Be₂Sn₂SbP₃ (space group No. 5) by r²SCAN => atomic volume 21.8 Å3/atom
CeRuGa₂ (space group No. 63) by r²SCAN => atomic volume 18.5 Å3/atom
Ir₃Si₂ (space group No. 164) by DFT-LDA => magnetization M 0.00 μB per atom
Na32Mn7SnO32 (space group P1) by r2SCAN+U (remark: the magnetic order is undecided) => max. atomic moment 2.39 μ_B, saturation magnetization 0.25 T, FM stabilisation energy against the most favourable competing order 0.0 meV per magnetic atom
Sm₃Pd₇Ga₄ (space group No. 71) by r²SCAN (remark: 4f moments left out) => magnetization M 0.00 μB per atom
In₄(P₂S₆)₃ (space group No. 14) by r2SCAN+rVV10 => bulk modulus 28 GPa
LaCuSb2 (space group P4/nmm) by r2SCAN+rVV10 => shear modulus of elasticity 30 GPa, E 78 GPa
LiCoN (space group No. 62), (100) face by r²SCAN => surface energy per unit area 0.79 J m⁻²
Zr₆ZnGa (space group No. 123) by r²SCAN => shear modulus of elasticity 52 GPa, E 132 GPa
wolframite-type ScNbO₄ by the RPA on two polymorphs (on r2SCAN's orbitals) => E_RPA − E_RPA(other polymorph) -34 meV per atom
Nb3Ir5 (space group Cmmm), (021) surface by r²SCAN => surface energy per unit area 2.88 J m⁻²
Ag₂CdSiTe₄ (space group No. 121) by HSE06+D3 => calculated direct band gap 1.24 eV, calculated E_gap with SO coupling 1.01 eV, ρ 6.01 g cm⁻³, decomposition energy ΔEd (compound minus competing phases) 18 meV per atom
BeSiSb₂ (space group No. 115) by r2SCAN+rVV10 => ρ 4.79 g cm⁻³, cohesive energy 3.53 eV atom⁻¹, density of states at the Fermi level 0.008 per eV per atom
Li16Fe8CrB7O32 (space group C2) by HSE => ρ 3.23 g cm⁻³, decomposition energy ΔEd (compound minus competing phases) 67 meV per atom
Na₂Cu₂ThTe₄ (space group No. 12) by r²SCAN => ρ 5.93 g cm⁻³, decomposition energy ΔEd (compound minus competing phases) 36 meV per atom, cohesive energy 3.68 eV atom⁻¹
tetragonal scheelite BiVO4 (space group I41/a) by r²SCAN => ρ 7.05 g cm⁻³, decomposition energy ΔEd (compound minus competing phases) -66 meV per atom, cohesive energy 5.15 eV atom⁻¹ [expt.: BiVO4 (pucherite, Pbcn): density = 6.69 g/cm³]